Computed values

## In7AlAs8(210) slab (space group C2)
r2SCAN+rVV10 results
surface energy: 0.73 J/m2

## AcVO4 (space group Pnma)
G0W0 from r2SCAN (with r2SCAN's spin-orbit coupling added) results
theoretical least direct gap by G0W0 with spin-orbit coupling: 6.07 eV
theoretical excess of the least direct gap over the band gap by G0W0 with spin-orbit coupling: 0.00 eV

## Ca2Cd2P2Se (space group R-3m), neutral Se vacancy defect (Vac_{Se})
r²SCAN results
change of the net moment by a vacancy: 0.00 μB

## Zr3Te4 (space group P-3m1)
r2SCAN+rVV10 results
magnetic moment: 0.00 μB/atom

## Li2TlMgSbSe4 (space group Cm)
r2SCAN+rVV10 results
volume: 24.1 Å³/atom

## Na6HgTe3(103) slab (space group I4/mmm)
r2SCAN+rVV10 results
surface energy: 0.27 J/m2

## Zr3(CN2)N3 (space group R3m)
r²SCAN results
remark: the magnetic order is undecided
largest atomic moment: 0.34 μB
magnetisation: 0.10 T
size of the spin polarisation at Fermi level: 85 %
lead of parallel spins over the best other order: -2 meV per magnetic atom

## Cr2TiO8(0001) slab (space group P-3m1)
HSE06, as a correction to r2SCAN+U+rVV10 results
ionisation energy by HSE06: 9.43 eV
electron affinity by HSE06 at the most stable face: 6.65 eV

## SbB3S6 (space group R3)
HSE06 results
theoretical least direct gap: 1.88 eV
theoretical band gap with spin-orbit coupling: 1.60 eV

## MoSi14PN32 (space group P1)
r²SCAN results
bulk modulus: 339 GPa

## NbPtAl(110) slab (space group Cmcm)
r²SCAN results
surface energy: 2.29 J/m2

## Na3VCl6 (space group C2)
HSE06 results
theoretical least direct gap: 3.12 eV
density: 2.15 g/cm³
energy above competing phases: 15 meV/atom